First-principles data

[SOGGA] YPt3Ga4 in P4/mmm: density of states N(E) averaged over approximately E_F ± 0.4 eV = 0.461 states/eV per atom
[r²SCAN-L] C15b YbCu4In, neutral missing Yb atom, 24-atom cell, from the pure elements (remark: doubtful: it includes the strain energy of another functional's geometry): formation enthalpy = 2.60 eV